First-principles data

Crystal, System, Theory, Remark, Ni-Br distance [Å]
gaseous NiBr⁻, "triplet, anion of: nickel monobromide", ωB97X-D3(BJ), a ground state's spin is unsure, 2.371